Ta2Ni3Zn (P6_3/mmc, #194) / r2SCAN / calculated band gap: 0.00 eV